Computed values

Calculations on GaRuNiCr (F-43m) with r²SCAN yield a wavelength (dip in reflectance) of 410 nm and a reflectance (dip in reflectance) of 48 %.

Calculations on SnAgZrMg (Pmmm) with r²SCAN yield a wavelength (dip in reflectance) of 390 nm and a reflectance (dip in reflectance) of 44 %.

Calculations on Cu₃GeSe₃S (Cm) with r²SCAN yield a wavelength (dip in reflectance) of 500 nm and a reflectance (dip in reflectance) of 21 %.

Calculations on GaAu₂BaGe (P4/nmm) with r²SCAN yield a wavelength (dip in reflectance) of 600 nm and a reflectance (dip in reflectance) of 59 %.

With r²SCAN, we obtain for YIrGa5 (P4/mmm) a wavelength (dip in reflectance) of 410 nm and a reflectance (dip in reflectance) of 49 %.

Calculations on PtSr₂Si₃ (Fmmm) with r²SCAN yield a wavelength (dip in reflectance) of 470 nm and a reflectance (dip in reflectance) of 35 %.

With r²SCAN, we obtain for YScPtAu (F-43m) a wavelength (dip in reflectance) of 430 nm and a reflectance (dip in reflectance) of 21 %.

Calculations on Mg₄LaSr₃ (P4/mmm) with r²SCAN yield a wavelength (dip in reflectance) of 410 nm and a reflectance (dip in reflectance) of 51 %.